DFT results

transition-state theory on r2SCAN+rVV10 run on bare W(110), reaction HfCp(NMe2)3 → C11H22HfN3* + H* (by C-H scission; HfCp(NMe2)3 = (cyclopentadienyl)tris(dimethylamido)hafnium) at a full inhibitor layer of benzenethiol (bound by PhSH → C6H5* + S* + ½ H2; 2.0 per nm²), less one molecule per cell,, 1.48 nm² cell, gas at 10 Pa (remark: not checked against measurements; assumes that the H is carried off; with estimated vibrations) finished: log10 of the net rate per site in s⁻¹ at 150 °C, ignoring competing reactions = 3.8, log10 of the net rate per site in s⁻¹ at 250 °C, ignoring competing reactions = 3.6, log10 of the net rate per site in s⁻¹ at 350 °C, ignoring competing reactions = 2.1
ωB97X-D3(BJ) run on gaseous BF(OH)⁻, singlet, anion of: fluoro(hydroxo)boron finished: zero point energy (ZPE) = 0.498 eV
HSE06 on r2SCAN geometries run on a-InGaZnO (In:Ga:Zn = 1:3:2), O atom (bonded to 3 Ga; to 1 In and 2 Ga without the defect; 3.36 Å from the defect) at an O vacancy (charge +2; the missing O was bonded to 1 In, 1 Ga and 1 Zn; nearest metals In at 2.4 Å, Zn at 2.4 Å, Ga at 3.2 Å, Ga at 3.3 Å and In at 3.4 Å) (remark: such values missed their lab check; a learned potential made the glass; includes a lasting rearrangement of the glass; the sign means little, as η is near 1) finished: ¹⁷O quadrupole coupling C_Q (eQV_zz/h) = 5.89 MHz
LAK ΔSCF on r2SCAN geometries run on amorphous InGaZnO4, O atom (neighbours Zn at 2.09 Å (which has 5 O), Ga at 2.11 Å (5 O), In at 2.14 Å (5 O), In at 2.18 Å (5 O)), defect-free, quenched sample 2 (remark: not checked against measurements; a learned potential made the glass) finished: O 1s core-level shift (CLS) from the mean O binding energy in the pristine film = -0.34 eV